Simulation summary

crystal  symmetry  case  theory  remark  result
NbVSb4  No. 8  W-on-Nb substitution, 1 in every 6 substituted  GGA-PBEsol  -  near-Fermi-level density of states (DOS, window half-width ≈ 0.4 eV) 0.396 states/eV per atom
Pt3PdNi4  No. 99  -  GGA-PBEsol  -  lattice parameter along the a axis 2.682 Å; unit-cell edge length c 14.21 Å
CeTiGe  I4/mmm  (001) surface, 7.9 Å film  GAM  doubtful  E_vac − E_F 2.6 eV
Sc6RuBi2  No. 189  neutral antisite Ru on the Bi sublattice, 27-atom supercell, referenced to the pure elements  r²SCAN  -  energy of formation 1.3 eV
Hf3Cr3As2P  No. 174  -  MGGAC  -  near-Fermi-level density of states (DOS, window half-width ≈ 0.4 eV) 0.772 states/eV per atom
Ca2Ir3RhP4  No. 21  S-on-P substitution (site 1 of 3), 1 in every 12 substituted  r²SCAN  -  lattice parameter along the a axis 5.858 Å; cell length b 5.852 Å; unit-cell edge length c 9.444 Å; mean distance between the dopant and its 4 nearest neighbours 2.358 Å; ΔV_atom/V_atom 0.305 %
InGa5P4As2  No. 21  neutral interstitial Ga, 24-atom supercell, referenced to the pure elements  WC  doubtful: it includes the strain energy of another functional's geometry  energy of formation 3.1 eV
CaS2C2O6F6  No. 148  -  LDA  doubtful: it relaxed to a cell whose proportions differ from the given one's by over 8%  electron effective mass 1.02 m_0